First-principles data

Calculations on ordered LaCr₂Si₁.₅Ge₀.₅C (I4mm) with DFT (r2SCAN) (remark: doubtful: the cell and its end members may not have kept one structure) yield a ΔH_mix relative to LaCr₂Si₂C (P4/mmm) and LaCr₂Ge₂C (P4/mmm) of -42.58 meV atom⁻¹.